First-principles data

Formula	Space group	System	Theory	Remark	Relative energy E$_{rel}$ (reference: R3c ordering) [meV/atom]
ScGaO3	R32	R32 order with 12% unlike pairs	HSE06	doubtful: it includes the strain energy of another functional's geometry	4.296